Calculated properties

- Ag4TiS4 in #121: DFT (LDA) theoretical band-gap energy 0.92 eV
- V4C in #141: HSE03+SOC theoretical band-gap energy 0.00 eV
- VNiGa2 in #123: PET-OMat-S (machine-learned potential) softest optical mode frequency at q = 0 (negative if unstable) 130.6 cm⁻¹
- Ga2O3 in #206: M08-HX theoretical band-gap energy 7.90 eV [experiment: Ga2O3 (C2/m): band gap 4.8 eV (approximate)]
- CuAgHgSnS4 in #82: DFT (LDA) (remark: without LO-TO splitting) highest Γ-point phonon frequency 334 cm⁻¹
- ordered Zn1.5Cd0.5AlPN4 in #1: DFT-r2SCAN conduction-band effective mass 0.33 m0
- ScLaZnIn in F-43m: DFT-PBEsol bulk modulus B_0 64 GPa
- ordered Hf0.5Ti1.5RuPtSb2 in #5: SevenNet-l3i5 (machine-learned potential) bulk modulus B_0 157 GPa
- MgIn2Se4 in #121: DFT-r2SCAN (remark: without LO-TO splitting) highest Γ-point phonon frequency 282 cm⁻¹
- TaNb3SbN3 in #8: PET-OMAD-S (machine-learned potential) bulk modulus B_0 139 GPa
- CaIrGaMg in R3m: DFT-r2SCAN volume per atom 22.2 Å^3/atom
- AgYSSe in #160: DFT-HSE06 theoretical band-gap energy 2.71 eV